First-principles data

Compound, System, Theory, Remark, Fermi contact term for ⁶⁹Ga [MHz], Ga-69 dipolar hyperfine constant A_dip (A∥ = A_iso + 2A_dip) [MHz]
GaN, "(Mn_Ga + Ca_Ga) complex, charge 0, spin 3/2, about Cs symmetry, nucleus: Ga with 4 N at 1.92 to 1.97 Å, 3.23 Å from the atom with the most spin, mean of 2 alike", r2SCAN on HSE06 geometries, the isotropic part lacks core polarization; in a test radical the isotropic part was over 25% off the all-electron value, 34.9, 2.24
monoclinic Ga2O3, "vanadium at the gallium position, charge +1, spin 1/2, on the Ga site with 6 O at a mean 2.00 Å, about Cs symmetry, nucleus: Ga with 6 O at 1.92 to 2.15 Å, 3.15 Å from the atom with the most spin, mean of 2 alike", hybrid DFT (HSE06), the isotropic part lacks core polarization, 5.38, 0.59